| Crystal | Space group | Case | Method | Calculated band gap Eg [eV] |
|---|---|---|---|---|
| Zr2InAl | P4/mmm | (110) surface, 8.6 Å film | HISS | 0.00 |
| PdAuSb2 | - | (10-10) film, approximately 15 Å thick | hybrid DFT (HSE06) | 0.00 |
| La3NiIn3Ge2 | P-62m | (10-10) surface, 12.9 Å film | optPBE-vdW | 0.00 |
| IrCo(10-11) surface | R-3m | 9.1 Å thick film | hybrid DFT (HSE06) | 0.00 |
| SrNiCu2Ga4(10-10) surface | R-3m | 4.7 Å thick film | DFT (r2SCAN) | 0.00 |
| YAlN2 | Pna21 | (010) surface, 7.0 Å film | hybrid DFT (HSE06) | 2.97 |
| K4Ag2Au2SeS3 | Imm2 | - | hybrid DFT (HSE06) | 0.82 |
| Cs2PoCl2Br4 | I4/mmm | (101) surface, 18.8 Å film | HISS+SOC | 2.83 |